Compound & Space group & Method & Result \\
\hline
NiMnO2(OH) & Cmc21 & r2SCAN+U & number of electrons in occupied 1s states per H atom 0.3; occupied H 1s band centre relative to the VBM -6.98 eV \\
BiVO4 & Cmcm, #63 & r2SCAN & number of electrons in occupied 6s states per Bi atom 1.8; occupied Bi 6s band centre relative to the VBM -8.39 eV; number of electrons in occupied 6p states per Bi atom 1.1; occupied Bi 6p band centre relative to the VBM -4.58 eV; number of electrons in occupied 3d states per V atom 3.0; occupied V 3d band centre relative to the VBM -3.88 eV \\